Simulation summary

a-InGaZnO4 (low density, 4.75 g/cc), Zn atom (bonded to 3 O; 3.61 Å from the defect) at an O vacancy with one H 4.3 Å away (charge +1; as H on metal; the missing O was bonded to 2 In and 1 Ga; the metals nearest to the vacant site are Ga at 1.9 Å, In at 2.4 Å, In at 2.9 Å, Zn at 3.3 Å and Zn at 4.0 Å) / DFT-r2SCAN (remark: such values missed their lab check; a learned potential made the glass) / nuclear quadrupole coupling constant C_Q of ⁶⁷Zn 48.2 MHz / η (EFG) 0.10
amorphous GaZnO_x (Ga/Zn = 1/5), Zn atom (neighbours O at 1.89, 2.00, 2.01 and 2.14 Å; nearest metal Ga at 2.97 Å; 2.6 Å from the defect) at interstitial H (charge +1; as a hydroxyl; nearest metals Zn at 2.6 Å, Zn at 2.6 Å, Zn at 2.7 Å, Zn at 3.1 Å and Ga at 3.4 Å) / LAK on r2SCAN geometries (remark: such values missed their lab check; a learned potential made the glass; includes a lasting rearrangement of the glass; the sign means little, as η is near 1) / nuclear quadrupole coupling constant C_Q of ⁶⁷Zn 22.5 MHz / η (EFG) 0.91
a-InGaZnO (In:Ga:Zn = 1:2:1), Zn atom (bonded to 4 O; 2.95 Å from the defect) at interstitial H (charge -1; as H on metal; nearest metals Ga at 1.6 Å, Zn at 2.1 Å, In at 2.8 Å, Zn at 3.0 Å and Zn at 3.2 Å) / DFT-r2SCAN (remark: such values missed their lab check; a learned potential made the glass; usually not the lowest form at this charge) / nuclear quadrupole coupling constant C_Q of ⁶⁷Zn 14.9 MHz / η (EFG) 0.34
amorphous GaZnO_x (Ga/Zn = 2/1), Zn atom (with a share of the trapped electrons; neighbours O at 2.06, 2.09 and 2.10 Å; nearest metal Ga at 2.41 Å; 1.31 Å from the defect) at an O vacancy (charge 0; the missing O was bonded to 2 Ga and 1 Zn; nearest metals Zn at 1.3 Å, Ga at 1.6 Å, Ga at 2.8 Å, Ga at 3.2 Å and Ga at 3.5 Å) / LAK on r2SCAN geometries (remark: such values missed their lab check; a learned potential made the glass; includes a lasting rearrangement of the glass) / nuclear quadrupole coupling constant C_Q of ⁶⁷Zn -19.0 MHz / η (EFG) 0.36
amorphous InZnO_x (In/Zn = 1/5), Zn atom (bonded to 5 O; 2.36 Å from the defect) at an O vacancy holding two H (charge +2; as one H on metal and a hydroxyl; the missing O was bonded to 2 In and 2 Zn; nearest metals Zn at 1.8 Å, In at 2.4 Å, In at 2.4 Å, Zn at 2.8 Å and Zn at 3.6 Å) / DFT-r2SCAN (remark: such values missed their lab check; a learned potential made the glass) / nuclear quadrupole coupling constant C_Q of ⁶⁷Zn 8.8 MHz / η (EFG) 0.17
amorphous In-Zn oxide (In:Zn = 1:2), Zn atom (bonded to 4 O; 2.42 Å from the defect) at interstitial H (charge -1; as a hydroxyl; nearest metals Zn at 2.4 Å, Zn at 2.4 Å, Zn at 2.4 Å, Zn at 2.4 Å and In at 2.5 Å) / LAK on r2SCAN geometries (remark: such values missed their lab check; a learned potential made the glass; it may ionize in a larger cell; metals trap two of the electrons, and in HSE06 such forms are almost never as stable as charge +1) / nuclear quadrupole coupling constant C_Q of ⁶⁷Zn 19.2 MHz
amorphous InZnO_x (In/Zn = 2/1), Zn atom (neighbours O at 1.97, 2.00 and 2.03 Å; H at 1.62 Å; nearest metal Zn at 2.70 Å; 1.62 Å from the defect) at an O vacancy holding one H (charge -1; as H on metal; the missing O was bonded to 2 In and 2 Zn; nearest metals Zn at 2.1 Å, Zn at 2.2 Å, In at 2.5 Å, In at 2.5 Å and In at 3.2 Å) / DFT-r2SCAN (remark: such values missed their lab check; a learned potential made the glass; the structure isn't a minimum in HSE06; it may ionize in a larger cell; metals trap two of the electrons, and in HSE06 such forms are almost never as stable as charge +1; includes a lasting rearrangement of the glass) / nuclear quadrupole coupling constant C_Q of ⁶⁷Zn -18.4 MHz / η (EFG) 0.60
a-InGaZnO (In:Ga:Zn = 2:1:3), Zn atom (neighbours O at 1.93, 2.03, 2.09 and 2.09 Å; H at 1.74 Å; nearest metal Zn at 3.04 Å; 1.74 Å from the defect) at interstitial H (charge -1; as H on metal; nearest metals Zn at 1.7 Å, In at 1.8 Å, Zn at 2.7 Å, Zn at 2.8 Å and Zn at 3.0 Å) / LAK on r2SCAN geometries (remark: such values missed their lab check; a learned potential made the glass; usually not the lowest form at this charge; includes a lasting rearrangement of the glass) / nuclear quadrupole coupling constant C_Q of ⁶⁷Zn -8.4 MHz / η (EFG) 0.58
a-InGaZnO (In:Ga:Zn = 2:1:2), Zn atom (bonded to 4 O at 1.96 to 2.06 Å), quenched structure 5, no defects / LAK on r2SCAN geometries (remark: such values missed their lab check; a learned potential made the glass) / nuclear quadrupole coupling constant C_Q of ⁶⁷Zn 39.0 MHz
amorphous InZnO_x (In/Zn = 1/3), Zn atom (bonded to 4 O at 1.95 to 2.03 Å), quenched structure 5, no defects / r2SCAN with semicore states (remark: such values missed their lab check; a learned potential made the glass; the sign means little, as η is near 1) / nuclear quadrupole coupling constant C_Q of ⁶⁷Zn 13.8 MHz
amorphous In-Ga-Zn oxide (In:Ga:Zn = 1:1:2), Zn atom (bonded to 5 O at 2.02 to 2.31 Å), defect-free, quenched sample 8 / LAK on r2SCAN geometries (remark: such values missed their lab check; a learned potential made the glass) / nuclear quadrupole coupling constant C_Q of ⁶⁷Zn 23.2 MHz
amorphous In-Ga-Zn oxide (In:Ga:Zn = 1:1:4), Zn atom (bonded to 4 O; 3.67 Å from the defect) at interstitial H (charge -1; as H on metal; nearest metals Zn at 1.6 Å, Ga at 2.2 Å, Ga at 2.6 Å, Ga at 3.0 Å and Zn at 3.1 Å) / HSE06 on r2SCAN geometries (remark: such values missed their lab check; a learned potential made the glass; usually not the lowest form at this charge; includes a lasting rearrangement of the glass) / nuclear quadrupole coupling constant C_Q of ⁶⁷Zn 18.0 MHz
amorphous GaZnO_x (Ga/Zn = 1/2), Zn atom (neighbours O at 1.92, 1.92 and 2.05 Å; H at 1.63 Å; nearest metal Zn at 2.60 Å; 1.63 Å from the defect) at an O vacancy with one H 3.9 Å away (charge -1; as H on metal; the missing O was bonded to 4 Zn; the metals nearest to the vacant site are Zn at 1.6 Å, Zn at 1.8 Å, Zn at 1.9 Å, Zn at 2.1 Å and Zn at 2.9 Å) / DFT-r2SCAN (remark: such values missed their lab check; a learned potential made the glass; it may ionize in a larger cell; metals trap two of the electrons, and in HSE06 such forms are almost never as stable as charge +1) / nuclear quadrupole coupling constant C_Q of ⁶⁷Zn 31.9 MHz / η (EFG) 0.39
amorphous GaZnO_x (Ga/Zn = 1/1), Zn atom (bonded to 4 O; 2.43 Å from the defect) at interstitial H (charge -1; as a hydroxyl; nearest metals Zn at 2.4 Å, Zn at 2.4 Å, Zn at 2.6 Å, Zn at 2.7 Å and Zn at 3.2 Å) / HSE06 on r2SCAN geometries (remark: such values missed their lab check; a learned potential made the glass; metals trap two of the electrons; includes a lasting rearrangement of the glass) / nuclear quadrupole coupling constant C_Q of ⁶⁷Zn -8.2 MHz
a-InGaZnO (In:Ga:Zn = 1:3:6), Zn atom (bonded to 4 O; 3.48 Å from the defect) at interstitial H (charge -1; as H on metal; nearest metals Zn at 1.6 Å, Zn at 1.7 Å, Zn at 2.9 Å, Zn at 3.1 Å and Zn at 3.2 Å) / HSE06 on r2SCAN geometries (remark: such values missed their lab check; a learned potential made the glass; usually not the lowest form at this charge; includes a lasting rearrangement of the glass) / nuclear quadrupole coupling constant C_Q of ⁶⁷Zn 12.2 MHz
amorphous In-Ga-Zn oxide (In:Ga:Zn = 3:2:1), Zn atom (neighbours O at 2.00, 2.05, 2.06 and 2.07 Å; H at 1.71 Å; nearest metal In at 3.08 Å; 1.71 Å from the defect) at an O vacancy with one H 2.9 Å away (charge -1; as H on metal; the missing O was bonded to 1 In, 1 Ga and 2 Zn; the metals nearest to the vacant site are Ga at 1.7 Å, In at 1.9 Å, Zn at 2.2 Å, Zn at 2.3 Å and In at 3.6 Å) / DFT-r2SCAN (remark: such values missed their lab check; a learned potential made the glass; it may ionize in a larger cell; metals trap two of the electrons, and in HSE06 such forms are almost never as stable as charge +1) / nuclear quadrupole coupling constant C_Q of ⁶⁷Zn 17.4 MHz / η (EFG) 0.44
amorphous GaZnO_x (Ga/Zn = 5/1), Zn atom (bonded to 4 O at 1.98 to 2.02 Å), quenched structure 8, no defects / r2SCAN with semicore states (remark: such values missed their lab check; a learned potential made the glass) / nuclear quadrupole coupling constant C_Q of ⁶⁷Zn 17.9 MHz
amorphous In-Ga-Zn oxide (In:Ga:Zn = 5:1:3), Zn atom (bonded to 5 O at 1.97 to 2.27 Å), defect-free, quenched sample 6 / r2SCAN with semicore states (remark: such values missed their lab check; a learned potential made the glass; the sign means little, as η is near 1) / nuclear quadrupole coupling constant C_Q of ⁶⁷Zn 18.8 MHz
amorphous In-Ga-Zn oxide (In:Ga:Zn = 5:1:6), Zn atom (bonded to 4 O at 1.91 to 2.13 Å), defect-free, quenched sample 6 / r2SCAN with semicore states (remark: such values missed their lab check; a learned potential made the glass) / nuclear quadrupole coupling constant C_Q of ⁶⁷Zn 38.7 MHz
amorphous InZnO_x (In/Zn = 5/1), Zn atom (bonded to 3 O; to 4 O without the defect; 1.59 Å from the defect) (the higher in coupling of 2 such) at an O vacancy (charge 0; the missing O was bonded to 1 In and 2 Zn; nearest metals Zn at 1.6 Å, Zn at 1.6 Å, In at 1.8 Å, In at 3.1 Å and In at 3.6 Å) / DFT-r2SCAN (remark: such values missed their lab check; a learned potential made the glass) / nuclear quadrupole coupling constant C_Q of ⁶⁷Zn 29.4 MHz / η (EFG) 0.22
amorphous InZnO_x (In/Zn = 1/1), Zn atom (bonded to 4 O; 3.48 Å from the defect) at an O vacancy holding one H (charge -1; as H on metal; the missing O was bonded to 1 In and 2 Zn; nearest metals Zn at 1.7 Å, In at 1.9 Å, Zn at 2.0 Å, Zn at 3.1 Å and Zn at 3.4 Å) / HSE06 on r2SCAN geometries (remark: such values missed their lab check; a learned potential made the glass; it may ionize in a larger cell; metals trap two of the electrons, and in HSE06 such forms are almost never as stable as charge +1) / nuclear quadrupole coupling constant C_Q of ⁶⁷Zn 34.9 MHz